Simulation summary

- intermetallic Ir<sub>2</sub>NiCuAl<sub>6</sub> (space group Amm2, No. 38): BEEF-vdW calculated energy band gap 0.00 eV
- Co4ZnSi3 (space group R3), -0.8% biaxial strain in the (0001) plane: r²SCAN (0001) out-of-plane strain 0.566 %
- beryllium zinc telluride (BeZn<sub>5</sub>Te<sub>6</sub>) (space group P3m1, No. 156): GGA-PBEsol average volume per atom 26.8 Å³/atom
- PbO (plumbous oxide) (space group Fm-3m, No. 225): r²SCAN incompressibility 100 GPa [experiment: PbO (massicot, Pbcm): bulk modulus = 22.7 GPa (single crystal, isothermal, single-crystal XRD compression)]